Simulation summary

harmonic transition-state theory on r2SCAN+rVV10//rev-vdW-DF2 run on the reaction BH3* → BH2* + H* on Ru(10-15) precovered with 2.4 Me-amd per nm², 1.69 nm² cell, Me-amd: N,N'-dimethylacetamidinate (remark: the same calculation in rev-vdW-DF2 missed its lab check on clean surfaces' barriers; any barrier to entering the layer is left out) finished: decadic logarithm of the reactive sticking coefficient at 300 °C in the absence of blocking by the layer = 0.0
optB88-vdW//rev-vdW-DF2 run on dissociation of adsorbed TaF5 into TaF4* and F* on Al-terminated Al3Ta(110) bearing 7.2 CH3 per nm², in-plane cell area 1.4 nm² (remark: the same calculation in rev-vdW-DF2 missed its lab check on clean surfaces' barriers; the layer has a lower arrangement that the search missed; the saddle has no imaginary mode on a rigid slab; the layer rearranges into a lower form than its reference; any barrier to entering the layer is left out) finished: ETS − E(gas-phase reactant) = -0.24 eV
DD-PBE0 on HSE06 geometries run on tetragonal rutile SnO2, Ni_Sn, charge -2, spin 1, about D2h symmetry, nucleus: Ni with 6 O at 2.08 to 2.09 Å, part of the defect and with the most spin (remark: transition-metal guests' couplings missed their lab check; the orbital term is left out, and may be large) finished: ⁶¹Ni anisotropic hyperfine interaction constant b (A∥ = a + 2b) = -3.80 MHz
r2SCAN ΔSCF on r2SCAN+rVV10 geometries run on α-cristobalite SiO2 (101) with silanol number αOH = 4.9 nm⁻² (single silanols), C atom (in C4H12NO3Si; bonded to 3 H and Si) of the adsorbed product of the step O-SiMe2(NMe2)* + O3 → O-SiMe(NMe2)(OOOMe)* (earlier: SiMe2(NMe2)2 binds at O-H and loses NMe2 as HNMe2), adsorbed at a surface density of 0.61 × 10¹⁴ per cm² (remark: its lab check passed, but had no case like this; the product may have lower forms) finished: C 1s core ionization energy (relative to the vacuum level of the surface with no adsorbate, calibrated using one experimental peak) = 289.83 eV
RPBE//rev-vdW-DF2 run on bond-breaking step HCOOH* → COOH* + hydrogen adatom on iridium (111) with a preadsorbed CO density of 7.8 nm⁻², in-plane cell area 1.03 nm² (remark: the layer rearranges into a higher form than its reference, and a lower one may exist; the saddle is mainly another motion than the bond's breaking) finished: Ea of the reverse step, with the products adsorbed apart as the reference = 1.04 eV, transition-state energy relative to that on the clean surface, both referenced to the gas phase = 0.78 eV
DD-PBE0 on HSE06 geometries run on wurtzite ZnO in #186, Os_Zn, charge +1, spin 3/2, about Cs symmetry, nucleus: Zn with 4 O at 1.92 to 2.07 Å, 2.96 Å from the atom with the most spin, mean of 2 alike (remark: the ground state is unsure) finished: zinc-67 nuclear quadrupole coupling constant (NQCC) = 27.5 MHz, local spin population from Voronoi analysis = 0.006 electrons
HSE06 run on zincblende GaP in #216, Ag_Ga, most stable geometry for each charge state (remark: the spin is unsure; not checked against measurements) finished: ε(0/-1) − E_VBM at ΔV/V = -1.5% (hydrostatic) = 0.437 eV, ε(0/-1) − E_VBM at ΔV/V = +1.5% (hydrostatic) = 0.439 eV, charge transition level ε(0/-1) relative to the VBM at -2% biaxial strain in the (001) plane, most favorable defect orientation = 0.426 eV, charge transition level ε(0/-1) relative to the VBM at +2% biaxial strain in the (001) plane, most favorable defect orientation = 0.255 eV, (0/-1) charge transition level above the VBM at -1% strain under uniaxial stress along [110], most favorable defect orientation = 0.347 eV, (0/-1) charge transition level above the VBM at +1% strain under uniaxial stress along [110], most favorable defect orientation = 0.432 eV
r2SCAN on HSE06 geometries run on corundum (Al2O3), Ca_Al–Y_Al center, charge 0, spin 1/2, about C1 symmetry, nucleus: Ca with 6 O at 2.04 to 2.47 Å, part of the defect, 2.47 Å from the atom with the most spin finished: CQ(⁴³Ca) = -5.90 MHz, local spin population from Voronoi analysis = -0.002 electrons